Relaxed structures from a DFT study of HCO adsorbed on Ir(111) precovered with 7.8 CO per nm²

They can include metastable forms and reference structures, such as a clean host or a free molecule. Learned potentials proposed many of the starting structures, and made any amorphous part.

A slab (C9HIr96O9), relaxed in rev-vdW-DF2 with the first 64 atoms held:
115
Lattice="10.9144 0 0 -5.4572 9.4522 0 0 0 27.5" pbc="T T F"
Ir 1.364 0.788 6
Ir 4.093 0.788 6
Ir 6.822 0.788 6
Ir 9.55 0.788 6
Ir 0 3.151 6
Ir 2.729 3.151 6
Ir 5.457 3.151 6
Ir 8.186 3.151 6
Ir -1.364 5.514 6
Ir 1.364 5.514 6
Ir 4.093 5.514 6
Ir 6.822 5.514 6
Ir -2.729 7.877 6
Ir 0 7.877 6
Ir 2.729 7.877 6
Ir 5.457 7.877 6
Ir 0 0 8.228
Ir 2.729 0 8.228
Ir 5.457 0 8.228
Ir 8.186 0 8.228
Ir -1.364 2.363 8.228
Ir 1.364 2.363 8.228
Ir 4.093 2.363 8.228
Ir 6.822 2.363 8.228
Ir -2.729 4.726 8.228
Ir 0 4.726 8.228
Ir 2.729 4.726 8.228
Ir 5.457 4.726 8.228
Ir -4.093 7.089 8.228
Ir -1.364 7.089 8.228
Ir 1.364 7.089 8.228
Ir 4.093 7.089 8.228
Ir 0 1.575 10.456
Ir 2.729 1.575 10.456
Ir 5.457 1.575 10.456
Ir 8.186 1.575 10.456
Ir -1.364 3.938 10.456
Ir 1.364 3.938 10.456
Ir 4.093 3.938 10.456
Ir 6.822 3.938 10.456
Ir -2.729 6.301 10.456
Ir 0 6.301 10.456
Ir 2.729 6.301 10.456
Ir 5.457 6.301 10.456
Ir -4.093 8.665 10.456
Ir -1.364 8.665 10.456
Ir 1.364 8.665 10.456
Ir 4.093 8.665 10.456
Ir 1.364 0.788 12.684
Ir 4.093 0.788 12.684
Ir 6.822 0.788 12.684
Ir 9.55 0.788 12.684
Ir 0 3.151 12.684
Ir 2.729 3.151 12.684
Ir 5.457 3.151 12.684
Ir 8.186 3.151 12.684
Ir -1.364 5.514 12.684
Ir 1.364 5.514 12.684
Ir 4.093 5.514 12.684
Ir 6.822 5.514 12.684
Ir -2.729 7.877 12.684
Ir 0 7.877 12.684
Ir 2.729 7.877 12.684
Ir 5.457 7.877 12.684
Ir 2.752 0.006 14.901
Ir 5.467 0.007 14.942
Ir 4.097 2.348 14.908
Ir 1.364 2.353 14.88
Ir 6.832 2.361 14.949
Ir 9.533 2.371 14.907
Ir -0.006 4.724 14.876
Ir 2.742 4.727 14.884
Ir 5.469 4.718 14.884
Ir 8.19 4.714 14.937
Ir -4.083 7.077 14.874
Ir -1.354 7.084 14.883
Ir 1.387 7.1 14.908
Ir 4.083 7.095 14.91
Ir 2.725 9.445 14.949
Ir 5.44 9.45 14.878
Ir 0.018 1.568 17.025
Ir 1.38 3.933 17.022
Ir 4.093 3.936 17.028
Ir 0.029 6.28 17.019
Ir 5.483 6.3 17.038
Ir -4.096 8.663 17.005
Ir -1.377 8.652 17.081
Ir 8.223 1.574 17.242
Ir 2.682 1.58 17.297
Ir 5.432 1.588 17.28
Ir -1.297 3.959 17.286
Ir 6.81 3.987 17.262
Ir 2.75 6.238 17.282
Ir -2.712 6.369 17.254
Ir 1.35 8.625 17.282
Ir 4.16 8.642 17.288
C 2.336 1.575 19.112
C 5.3 1.637 19.121
C 8.335 1.603 19.089
C -0.987 4.133 19.099
C 6.729 4.311 19.082
C 2.827 5.868 19.094
C -2.368 7.066 19.05
C 1.259 8.441 19.116
C 4.509 8.531 19.1
O -1.706 8.132 19.183
H -2.709 6.585 19.992
O 2.083 1.571 20.24
O 8.404 1.621 20.243
O -0.789 4.283 20.229
O 6.698 4.539 20.217
O 2.889 5.609 20.22
O 4.744 8.442 20.23
O 5.215 1.673 20.272
O 1.21 8.314 20.264

A slab (C9HIr96O9), relaxed in rev-vdW-DF2 with the first 64 atoms held:
115
Lattice="10.9144 0 0 -5.4572 9.4522 0 0 0 27.5" pbc="T T F"
Ir 1.364 0.788 6
Ir 4.093 0.788 6
Ir 6.822 0.788 6
Ir 9.55 0.788 6
Ir 0 3.151 6
Ir 2.729 3.151 6
Ir 5.457 3.151 6
Ir 8.186 3.151 6
Ir -1.364 5.514 6
Ir 1.364 5.514 6
Ir 4.093 5.514 6
Ir 6.822 5.514 6
Ir -2.729 7.877 6
Ir 0 7.877 6
Ir 2.729 7.877 6
Ir 5.457 7.877 6
Ir 0 0 8.228
Ir 2.729 0 8.228
Ir 5.457 0 8.228
Ir 8.186 0 8.228
Ir -1.364 2.363 8.228
Ir 1.364 2.363 8.228
Ir 4.093 2.363 8.228
Ir 6.822 2.363 8.228
Ir -2.729 4.726 8.228
Ir 0 4.726 8.228
Ir 2.729 4.726 8.228
Ir 5.457 4.726 8.228
Ir -4.093 7.089 8.228
Ir -1.364 7.089 8.228
Ir 1.364 7.089 8.228
Ir 4.093 7.089 8.228
Ir 0 1.575 10.456
Ir 2.729 1.575 10.456
Ir 5.457 1.575 10.456
Ir 8.186 1.575 10.456
Ir -1.364 3.938 10.456
Ir 1.364 3.938 10.456
Ir 4.093 3.938 10.456
Ir 6.822 3.938 10.456
Ir -2.729 6.301 10.456
Ir 0 6.301 10.456
Ir 2.729 6.301 10.456
Ir 5.457 6.301 10.456
Ir -4.093 8.665 10.456
Ir -1.364 8.665 10.456
Ir 1.364 8.665 10.456
Ir 4.093 8.665 10.456
Ir 1.364 0.788 12.684
Ir 4.093 0.788 12.684
Ir 6.822 0.788 12.684
Ir 9.55 0.788 12.684
Ir 0 3.151 12.684
Ir 2.729 3.151 12.684
Ir 5.457 3.151 12.684
Ir 8.186 3.151 12.684
Ir -1.364 5.514 12.684
Ir 1.364 5.514 12.684
Ir 4.093 5.514 12.684
Ir 6.822 5.514 12.684
Ir -2.729 7.877 12.684
Ir 0 7.877 12.684
Ir 2.729 7.877 12.684
Ir 5.457 7.877 12.684
Ir 2.71 0.006 14.9
Ir 5.467 0.014 14.879
Ir 8.203 0.007 14.903
Ir 1.354 2.359 14.941
Ir 4.088 2.359 14.878
Ir 6.831 2.351 14.892
Ir -2.716 4.713 14.884
Ir 2.715 4.723 14.88
Ir 5.468 4.728 14.878
Ir -1.363 7.076 14.874
Ir 1.367 7.084 14.89
Ir 4.111 7.095 14.908
Ir 6.811 7.091 14.905
Ir -1.356 2.354 14.953
Ir 0.002 4.718 14.95
Ir 5.453 9.441 14.96
Ir 4.109 3.95 17.014
Ir 6.807 3.929 17.026
Ir -2.717 6.293 17.034
Ir 2.739 6.29 17.029
Ir -1.342 8.649 17.006
Ir 1.351 8.667 17.03
Ir 2.759 1.565 17.08
Ir 0.014 1.567 17.255
Ir 5.405 1.567 17.255
Ir 8.132 1.574 17.26
Ir -1.396 3.972 17.271
Ir 1.425 3.956 17.287
Ir 5.472 6.237 17.285
Ir 0.013 6.356 17.296
Ir -4.036 8.632 17.282
Ir 4.062 8.623 17.282
C 4.622 1.593 19.047
C 0.064 1.559 19.103
C 7.819 1.569 19.08
C 1.704 4.091 19.109
C -1.577 4.161 19.103
C 5.512 5.867 19.096
C 0.049 6.731 19.106
C 3.857 8.414 19.106
C -3.741 8.488 19.102
O 3.366 1.583 19.173
H 5.207 1.62 19.99
O 7.613 1.573 20.22
O 1.886 4.2 20.246
O -1.689 4.294 20.246
O 5.543 5.603 20.222
O 0.079 6.984 20.235
O 3.73 8.268 20.247
O -3.55 8.378 20.237
O 0.09 1.551 20.259

A slab (C9HIr96O9), relaxed in rev-vdW-DF2 with the first 64 atoms held:
115
Lattice="10.9144 0 0 -5.4572 9.4522 0 0 0 27.5" pbc="T T F"
Ir 1.364 0.788 6
Ir 4.093 0.788 6
Ir 6.822 0.788 6
Ir 9.55 0.788 6
Ir 0 3.151 6
Ir 2.729 3.151 6
Ir 5.457 3.151 6
Ir 8.186 3.151 6
Ir -1.364 5.514 6
Ir 1.364 5.514 6
Ir 4.093 5.514 6
Ir 6.822 5.514 6
Ir -2.729 7.877 6
Ir 0 7.877 6
Ir 2.729 7.877 6
Ir 5.457 7.877 6
Ir 0 0 8.228
Ir 2.729 0 8.228
Ir 5.457 0 8.228
Ir 8.186 0 8.228
Ir -1.364 2.363 8.228
Ir 1.364 2.363 8.228
Ir 4.093 2.363 8.228
Ir 6.822 2.363 8.228
Ir -2.729 4.726 8.228
Ir 0 4.726 8.228
Ir 2.729 4.726 8.228
Ir 5.457 4.726 8.228
Ir -4.093 7.089 8.228
Ir -1.364 7.089 8.228
Ir 1.364 7.089 8.228
Ir 4.093 7.089 8.228
Ir 0 1.575 10.456
Ir 2.729 1.575 10.456
Ir 5.457 1.575 10.456
Ir 8.186 1.575 10.456
Ir -1.364 3.938 10.456
Ir 1.364 3.938 10.456
Ir 4.093 3.938 10.456
Ir 6.822 3.938 10.456
Ir -2.729 6.301 10.456
Ir 0 6.301 10.456
Ir 2.729 6.301 10.456
Ir 5.457 6.301 10.456
Ir -4.093 8.665 10.456
Ir -1.364 8.665 10.456
Ir 1.364 8.665 10.456
Ir 4.093 8.665 10.456
Ir 1.364 0.788 12.684
Ir 4.093 0.788 12.684
Ir 6.822 0.788 12.684
Ir 9.55 0.788 12.684
Ir 0 3.151 12.684
Ir 2.729 3.151 12.684
Ir 5.457 3.151 12.684
Ir 8.186 3.151 12.684
Ir -1.364 5.514 12.684
Ir 1.364 5.514 12.684
Ir 4.093 5.514 12.684
Ir 6.822 5.514 12.684
Ir -2.729 7.877 12.684
Ir 0 7.877 12.684
Ir 2.729 7.877 12.684
Ir 5.457 7.877 12.684
Ir 5.478 0.002 14.881
Ir -1.356 2.349 14.877
Ir 1.368 2.356 14.881
Ir 4.1 2.369 14.883
Ir 6.828 2.371 14.883
Ir 0.015 4.741 14.882
Ir 2.753 4.739 14.912
Ir 8.169 4.728 14.888
Ir -1.363 7.099 14.902
Ir 1.369 7.081 14.923
Ir 4.1 7.086 14.947
Ir 6.806 7.094 14.909
Ir -2.725 9.441 14.905
Ir 2.742 9.439 14.887
Ir 5.455 4.72 14.953
Ir -5.452 9.445 14.955
Ir 2.741 1.571 17.021
Ir 8.213 1.582 17.023
Ir -1.351 3.936 17.014
Ir 1.367 3.928 17.026
Ir -2.72 6.284 17.031
Ir 5.481 1.544 17.113
Ir -1.371 8.656 17.082
Ir 1.349 8.699 17.129
Ir 5.489 6.286 17.247
Ir 0.018 1.635 17.303
Ir 4.083 3.871 17.282
Ir 6.89 3.895 17.311
Ir -0.04 6.271 17.279
Ir 2.698 6.291 17.253
Ir -4.047 8.676 17.295
Ir 4.068 8.698 17.265
C 5.81 0.225 18.738
C 0.07 2.006 19.114
C 3.986 3.509 19.096
C 7.172 3.662 19.12
C -0.38 6.165 19.097
C 2.564 6.225 19.098
C 5.586 6.232 19.093
C -3.79 8.767 19.124
C 3.885 8.889 19.095
O -0.764 9.074 19.056
H 6.419 0.573 19.596
O 0.11 2.255 20.243
O 3.934 3.262 20.224
O 7.363 3.48 20.247
O -0.627 6.09 20.222
O 2.477 6.175 20.248
O 5.639 6.187 20.247
O 3.764 9.034 20.237
O -3.621 8.851 20.263

A slab (C9HIr96O9), relaxed in rev-vdW-DF2 with the first 64 atoms held:
115
Lattice="10.9144 0 0 -5.4572 9.4522 0 0 0 27.5" pbc="T T F"
Ir 1.364 0.788 6
Ir 4.093 0.788 6
Ir 6.822 0.788 6
Ir 9.55 0.788 6
Ir 0 3.151 6
Ir 2.729 3.151 6
Ir 5.457 3.151 6
Ir 8.186 3.151 6
Ir -1.364 5.514 6
Ir 1.364 5.514 6
Ir 4.093 5.514 6
Ir 6.822 5.514 6
Ir -2.729 7.877 6
Ir 0 7.877 6
Ir 2.729 7.877 6
Ir 5.457 7.877 6
Ir 0 0 8.228
Ir 2.729 0 8.228
Ir 5.457 0 8.228
Ir 8.186 0 8.228
Ir -1.364 2.363 8.228
Ir 1.364 2.363 8.228
Ir 4.093 2.363 8.228
Ir 6.822 2.363 8.228
Ir -2.729 4.726 8.228
Ir 0 4.726 8.228
Ir 2.729 4.726 8.228
Ir 5.457 4.726 8.228
Ir -4.093 7.089 8.228
Ir -1.364 7.089 8.228
Ir 1.364 7.089 8.228
Ir 4.093 7.089 8.228
Ir 0 1.575 10.456
Ir 2.729 1.575 10.456
Ir 5.457 1.575 10.456
Ir 8.186 1.575 10.456
Ir -1.364 3.938 10.456
Ir 1.364 3.938 10.456
Ir 4.093 3.938 10.456
Ir 6.822 3.938 10.456
Ir -2.729 6.301 10.456
Ir 0 6.301 10.456
Ir 2.729 6.301 10.456
Ir 5.457 6.301 10.456
Ir -4.093 8.665 10.456
Ir -1.364 8.665 10.456
Ir 1.364 8.665 10.456
Ir 4.093 8.665 10.456
Ir 1.364 0.788 12.684
Ir 4.093 0.788 12.684
Ir 6.822 0.788 12.684
Ir 9.55 0.788 12.684
Ir 0 3.151 12.684
Ir 2.729 3.151 12.684
Ir 5.457 3.151 12.684
Ir 8.186 3.151 12.684
Ir -1.364 5.514 12.684
Ir 1.364 5.514 12.684
Ir 4.093 5.514 12.684
Ir 6.822 5.514 12.684
Ir -2.729 7.877 12.684
Ir 0 7.877 12.684
Ir 2.729 7.877 12.684
Ir 5.457 7.877 12.684
Ir 5.474 0.004 14.94
Ir 10.897 0.008 14.893
Ir 1.351 2.356 14.88
Ir 4.113 2.359 14.879
Ir -0.01 4.718 14.875
Ir 2.735 4.731 14.883
Ir 5.476 4.726 14.88
Ir 8.191 4.712 14.933
Ir -1.354 7.078 14.881
Ir 1.388 7.099 14.912
Ir 4.081 7.095 14.912
Ir 6.825 7.079 14.874
Ir -2.714 9.441 14.879
Ir 8.19 -0.001 14.953
Ir 6.834 2.359 14.957
Ir 9.549 2.357 14.955
Ir 2.74 1.584 17.024
Ir 1.392 3.931 17.022
Ir 4.087 3.929 17.023
Ir 0.025 6.282 17.02
Ir 5.478 6.299 17.037
Ir -4.082 8.666 17.01
Ir -1.391 8.662 17.081
Ir 8.197 1.575 17.238
Ir 0.083 1.576 17.291
Ir 5.403 1.59 17.306
Ir -1.313 3.978 17.276
Ir 6.797 3.986 17.267
Ir 2.744 6.231 17.292
Ir -2.716 6.375 17.258
Ir 1.343 8.627 17.282
Ir 4.141 8.628 17.268
C 0.465 1.59 19.101
C 5.07 1.632 19.123
C 8.217 1.615 19.089
C -1.115 4.241 19.094
C 6.655 4.306 19.083
C 2.76 5.835 19.099
C -2.406 7.09 19.053
C 4.393 8.428 19.089
C 1.216 8.459 19.117
O -1.741 8.153 19.188
H -2.772 6.62 19.991
O 0.718 1.614 20.229
O 8.233 1.647 20.245
O -0.989 4.432 20.229
O 6.573 4.531 20.217
O 2.771 5.556 20.222
O 4.561 8.286 20.226
O 4.846 1.661 20.256
O 1.14 8.342 20.264

A slab (C9HIr96O9), relaxed in rev-vdW-DF2 with the first 64 atoms held:
115
Lattice="10.9144 0 0 -5.4572 9.4522 0 0 0 27.5" pbc="T T F"
Ir 1.364 0.788 6
Ir 4.093 0.788 6
Ir 6.822 0.788 6
Ir 9.55 0.788 6
Ir 0 3.151 6
Ir 2.729 3.151 6
Ir 5.457 3.151 6
Ir 8.186 3.151 6
Ir -1.364 5.514 6
Ir 1.364 5.514 6
Ir 4.093 5.514 6
Ir 6.822 5.514 6
Ir -2.729 7.877 6
Ir 0 7.877 6
Ir 2.729 7.877 6
Ir 5.457 7.877 6
Ir 0 0 8.228
Ir 2.729 0 8.228
Ir 5.457 0 8.228
Ir 8.186 0 8.228
Ir -1.364 2.363 8.228
Ir 1.364 2.363 8.228
Ir 4.093 2.363 8.228
Ir 6.822 2.363 8.228
Ir -2.729 4.726 8.228
Ir 0 4.726 8.228
Ir 2.729 4.726 8.228
Ir 5.457 4.726 8.228
Ir -4.093 7.089 8.228
Ir -1.364 7.089 8.228
Ir 1.364 7.089 8.228
Ir 4.093 7.089 8.228
Ir 0 1.575 10.456
Ir 2.729 1.575 10.456
Ir 5.457 1.575 10.456
Ir 8.186 1.575 10.456
Ir -1.364 3.938 10.456
Ir 1.364 3.938 10.456
Ir 4.093 3.938 10.456
Ir 6.822 3.938 10.456
Ir -2.729 6.301 10.456
Ir 0 6.301 10.456
Ir 2.729 6.301 10.456
Ir 5.457 6.301 10.456
Ir -4.093 8.665 10.456
Ir -1.364 8.665 10.456
Ir 1.364 8.665 10.456
Ir 4.093 8.665 10.456
Ir 1.364 0.788 12.684
Ir 4.093 0.788 12.684
Ir 6.822 0.788 12.684
Ir 9.55 0.788 12.684
Ir 0 3.151 12.684
Ir 2.729 3.151 12.684
Ir 5.457 3.151 12.684
Ir 8.186 3.151 12.684
Ir -1.364 5.514 12.684
Ir 1.364 5.514 12.684
Ir 4.093 5.514 12.684
Ir 6.822 5.514 12.684
Ir -2.729 7.877 12.684
Ir 0 7.877 12.684
Ir 2.729 7.877 12.684
Ir 5.457 7.877 12.684
Ir 0.002 0.014 14.892
Ir 8.185 0.008 14.908
Ir 1.361 2.36 14.868
Ir 4.112 2.374 14.903
Ir 6.823 2.363 14.941
Ir 9.546 2.361 14.91
Ir -0.007 4.723 14.894
Ir 2.74 4.722 14.878
Ir 8.179 4.73 14.923
Ir -1.346 7.074 14.915
Ir 1.358 7.088 14.897
Ir 4.093 7.09 14.884
Ir 6.824 7.073 14.901
Ir -2.71 9.446 14.892
Ir 0.018 9.443 14.909
Ir 5.462 4.737 14.962
Ir -1.339 3.927 17.049
Ir 1.38 3.907 17.021
Ir 2.737 6.295 17.028
Ir -4.105 8.667 17.033
Ir 4.109 8.668 17.032
Ir 2.756 1.535 17.132
Ir 5.485 1.575 17.072
Ir -1.39 8.701 17.129
Ir -2.704 6.33 17.24
Ir 1.385 8.635 17.241
Ir 0.061 1.567 17.288
Ir 8.225 1.569 17.291
Ir 4.051 3.941 17.265
Ir 6.839 3.943 17.275
Ir 0.041 6.243 17.273
Ir 5.426 6.351 17.299
C 3.806 0.606 18.758
O 4.907 1.238 19.072
C 8.348 1.545 19.131
C 0.398 1.591 19.106
C 3.722 3.889 19.091
C 6.79 3.981 19.122
C 0.196 5.834 19.074
C -2.645 6.649 19.066
C 5.204 6.666 19.107
C 1.38 8.522 19.089
H 3.196 0.266 19.619
O 0.644 1.598 20.236
O 3.501 3.875 20.224
O 0.29 5.54 20.189
O -2.614 6.876 20.2
O 5.041 6.869 20.234
O 1.375 8.432 20.24
O 8.443 1.533 20.282
O 6.736 4.027 20.274

A slab (C8Ir96O8), relaxed in rev-vdW-DF2 with the first 64 atoms held:
112
Lattice="10.9144 0 0 -5.4572 9.4522 0 0 0 27.5" pbc="T T F"
Ir 1.364 0.788 6
Ir 4.093 0.788 6
Ir 6.822 0.788 6
Ir 9.55 0.788 6
Ir 0 3.151 6
Ir 2.729 3.151 6
Ir 5.457 3.151 6
Ir 8.186 3.151 6
Ir -1.364 5.514 6
Ir 1.364 5.514 6
Ir 4.093 5.514 6
Ir 6.822 5.514 6
Ir -2.729 7.877 6
Ir 0 7.877 6
Ir 2.729 7.877 6
Ir 5.457 7.877 6
Ir 0 0 8.228
Ir 2.729 0 8.228
Ir 5.457 0 8.228
Ir 8.186 0 8.228
Ir -1.364 2.363 8.228
Ir 1.364 2.363 8.228
Ir 4.093 2.363 8.228
Ir 6.822 2.363 8.228
Ir -2.729 4.726 8.228
Ir 0 4.726 8.228
Ir 2.729 4.726 8.228
Ir 5.457 4.726 8.228
Ir -4.093 7.089 8.228
Ir -1.364 7.089 8.228
Ir 1.364 7.089 8.228
Ir 4.093 7.089 8.228
Ir 0 1.575 10.456
Ir 2.729 1.575 10.456
Ir 5.457 1.575 10.456
Ir 8.186 1.575 10.456
Ir -1.364 3.938 10.456
Ir 1.364 3.938 10.456
Ir 4.093 3.938 10.456
Ir 6.822 3.938 10.456
Ir -2.729 6.301 10.456
Ir 0 6.301 10.456
Ir 2.729 6.301 10.456
Ir 5.457 6.301 10.456
Ir -4.093 8.665 10.456
Ir -1.364 8.665 10.456
Ir 1.364 8.665 10.456
Ir 4.093 8.665 10.456
Ir 1.364 0.788 12.684
Ir 4.093 0.788 12.684
Ir 6.822 0.788 12.684
Ir 9.55 0.788 12.684
Ir 0 3.151 12.684
Ir 2.729 3.151 12.684
Ir 5.457 3.151 12.684
Ir 8.186 3.151 12.684
Ir -1.364 5.514 12.684
Ir 1.364 5.514 12.684
Ir 4.093 5.514 12.684
Ir 6.822 5.514 12.684
Ir -2.729 7.877 12.684
Ir 0 7.877 12.684
Ir 2.729 7.877 12.684
Ir 5.457 7.877 12.684
Ir 8.212 0.006 14.907
Ir 1.341 2.364 14.914
Ir 4.08 2.36 14.877
Ir 6.847 2.363 14.881
Ir -2.712 4.723 14.886
Ir 2.715 4.727 14.886
Ir 5.465 4.734 14.886
Ir -1.363 7.071 14.886
Ir 1.372 7.076 14.891
Ir 4.113 7.091 14.913
Ir 6.813 7.091 14.913
Ir -2.754 9.444 14.89
Ir 0.013 9.441 14.868
Ir -1.358 2.356 14.957
Ir 0.006 4.718 14.958
Ir 5.454 9.441 14.961
Ir 2.783 1.567 17.044
Ir 5.435 1.57 17.036
Ir 4.122 3.905 17.035
Ir 6.809 3.924 17.03
Ir -2.713 6.297 17.041
Ir 2.741 6.288 17.036
Ir -1.333 8.689 17.032
Ir 1.344 8.675 17.027
Ir 0.028 1.569 17.242
Ir 8.12 1.576 17.294
Ir 1.439 3.942 17.292
Ir -1.391 3.97 17.275
Ir 5.472 6.236 17.281
Ir 0.017 6.36 17.304
Ir -4.022 8.646 17.288
Ir 4.065 8.624 17.277
C 0.04 1.556 19.093
C 7.757 1.563 19.108
C 1.752 4.022 19.113
C -1.576 4.156 19.107
C 5.536 5.888 19.099
C 0.084 6.7 19.12
C 3.855 8.415 19.103
C -3.703 8.54 19.107
O 0.031 1.544 20.248
O 7.515 1.562 20.238
O 1.956 4.096 20.249
O -1.693 4.285 20.25
O 5.586 5.649 20.228
O 3.723 8.27 20.243
O -3.497 8.46 20.242
O 0.138 6.925 20.252
